Simulation summary

crystal; case; theory; remark; q(EF = E_VBM), a-InGa3Zn2O8 [e]; defect charge state with the Fermi level at the conduction band edge of amorphous InGa3Zn2O8 [e]
substitutional nitrogen (N_O) near the interface in an amorphous HfO2-on-InGa3Zn2O8 stack, both layers amorphous; 0.6 Å into the amorphous InGa3Zn2O8 from interface 1; HSE06; "one site in one model; shallow levels aren't counted; includes a wider rearrangement of the stack; a more oxidized form may be more stable"; 5; -1